First-principles data

Task: estimate the r2SCAN-L result for L12 TaRh3.
Answer: net magnetic moment μ 0.00 μB/atom

Task: estimate the PBE0 result for CaZnOS [P63mc].
Answer: enthalpy of formation -2.00 eV per atom